DFT results

According to PBEsol, Pb<sub>4</sub>SnS<sub>5</sub> [I4/m, no. 87] has a lowest optical phonon at the zone centre (negative if imaginary) of -57.59 cm⁻¹.